DFT results

According to r2SCAN+rVV10, a Pca2_1 ZrO2 (111) slab in vacuum (5 cation layers) (slab at +1.5% equibiaxial strain, polar axis along [001], coverage of 1 OH⁻ (positive face) and 1 H⁺ (negative face) per 47 Å²) (remark: not checked against measurements; sensitive to the arrangement of H; the k-mesh can miss a band edge) has an ionization potential E_vac − E_VBM at the positively polarized surface of 6.50 eV, an ionization energy (IE) at the face with negative polarization charge of 5.97 eV, an electron affinity of the positive polar surface of 2.50 eV, an electron affinity of the negative polar surface of 1.97 eV and a computed energy band gap (counting any surface states) of 4.0 eV. According to r2SCAN+rVV10, a free-standing (112) film of 8 cation layers cut from tetragonal (P42/nmc) HfO2 (indexed on a 3.6 × 3.6 × 5.2 Å cell, with 3 H2O taken up on each face per 36 Å² cell) (remark: not checked against measurements; it may have no barrier to the lower form; some molecules are loosely bound and turn easily; sensitive to the arrangement of H; only metastable; the k-mesh can miss a band edge) has an energy from the valence band maximum to the vacuum level (average of both surfaces) of 6.35 eV, an E_vac − E_CBM averaged over both faces of 0.94 eV and a computed energy band gap (counting any surface states) of 5.4 eV. At the r2SCAN+rVV10 level, a free-standing (001) film of 6 cation layers cut from tetragonal (P42/nmc) Hf0.5Zr0.5O2 (indexed on a 3.6 × 3.6 × 5.2 Å cell, Hf and Zr in alternate planes, with 1 × (O replaced by NH) on each face per 26 Å² cell) (remark: the same calculation in HSE06 missed its lab check; sensitive to the arrangement of H; the k-mesh can miss a band edge) shows an ionization energy (IE) from the bulk VBM to the mean vacuum level of the two faces of 7.22 eV. At the r2SCAN+rVV10 level, the 10-cation-layer free-standing (0001) slab of hexagonal wurtzite AlN (P63mc) ((2×2) cell, OH⁻(ads) on the (+) face, H⁺(ads) on the (−) face, 3 of each per 33 Å²) (remark: not checked against measurements; sensitive to the arrangement of H; the k-mesh can miss a band edge) shows an ionization potential E_vac − E_VBM at the positively polarized surface of 5.37 eV, an ionization energy (IE) at the face with negative polarization charge of 2.63 eV, an electron affinity of the positive polar surface of 3.52 eV, an electron affinity of the negative polar surface of 0.78 eV and a computed energy band gap (counting any surface states) of 1.9 eV. According to one-shot HSE06 on r2SCAN+rVV10 orbitals and geometries, the 4-cation-layer free-standing (10-10) slab of hexagonal wurtzite ZnO (P63mc) (clean surface) (remark: this method missed its lab check; the k-mesh can miss a band edge) has an ionization energy (IE) from the bulk VBM to the mean vacuum level of the two faces of 7.38 eV. According to r2SCAN+rVV10, an isolated TiO2(100) slab of 8 cation layers cleaved from bulk anatase (I41/amd) (2×1 cell, with 2 × (O replaced by 2 F) on each face per 72 Å² cell) (remark: the same calculation in HSE06 missed its lab check; the k-mesh can miss a band edge) has an ionization energy (IE) from the bulk VBM to the mean vacuum level of the two faces of 8.68 eV. According to r2SCAN+rVV10, a free-standing (0001) film of 4 cation layers cut from hexagonal (P-3m1) La2O3 (lattice allowed to relax in the film plane, areas evaluated as cut, nothing adsorbed, axes of the 3.9 × 3.9 × 6.1 Å cell) (remark: the same calculation in HSE06 missed its lab check; the k-mesh can miss a band edge) has an ionization energy (IE) from the bulk VBM to the mean vacuum level of the two faces of 5.79 eV. At the one-shot HSE06 on r2SCAN+rVV10 orbitals and geometries level, an unsupported monoclinic θ-Al2O3(100) film (C2/m, 5 cation layers) (hkl relative to a 11.8 Å × 2.9 Å × 5.6 Å cell, unpassivated) (remark: not checked against measurements; the k-mesh can miss a band edge) shows an ionization energy of the surface with the higher vacuum level of 9.38 eV, an ionization potential (IP) at the face with the lower vacuum level of 6.76 eV, an electron affinity χ on the side with the higher vacuum level of 4.41 eV, a lower-vacuum-level-side electron affinity of 1.79 eV and a computed energy band gap (counting any surface states) of 5.0 eV. At the one-shot HSE06 on r2SCAN+rVV10 orbitals and geometries level, a self-standing CeO2(110) film of 8 cationic layers derived from the bulk Fm-3m fluorite structure (HF uptake: 4 per 42 Å² per face) (remark: this method missed its lab check; sensitive to the arrangement of H; the k-mesh can miss a band edge) shows an ionization energy (IE) from the bulk VBM to the mean vacuum level of the two faces of 8.18 eV. According to one-shot HSE06 on r2SCAN+rVV10 orbitals and geometries, a slab model of the monoclinic HfO2 (-111) surface (P21/c, free-standing, 6 cation layers) (bare, doped with 1 Y for Hf and 1 interstitial H per 44 Å² cell, dopants in the outermost cation layer) (remark: not checked against measurements; the k-mesh can miss a band edge) has a vacuum level on the side nearer the dopants minus the valence band edge energy of 6.61 eV, an IP (far surface) of 7.60 eV, an electron affinity (E_vac − EC), near-dopant face of 1.21 eV, a far-side electron affinity of 2.20 eV and a computed energy band gap (counting any surface states) of 5.4 eV. According to one-shot HSE06 on r2SCAN+rVV10 orbitals and geometries, an isolated slab of 4 cation layers cleaved from bulk rutile GeO2 (P42/mnm) along the (100) plane (clean surface) (remark: not checked against measurements; the k-mesh can miss a band edge) has an energy from the valence band maximum to the vacuum level (average of both surfaces) of 9.76 eV, an E_vac − E_CBM averaged over both faces of 5.60 eV and a computed energy band gap (counting any surface states) of 4.2 eV.